Calculated properties

Formula, Space group, System, Theory, Volume [Å³ per atom]
monoclinic MgCu2SiSeTe3, "Cm, No. 8", biaxially strained by +1.5% in the (001) plane, PET-MAD-S 1.6 (machine-learned potential), 26.5
PbHgSn2Se4, Pmmm, -, PBEsol, 25.9
cubic K2HfWO6, "Fm-3m, No. 225", -, PET-OMAD-S (machine-learned potential), 12.8
tetragonal Ag2GaBS4, "I-4, No. 82", -, r2SCAN, 18.8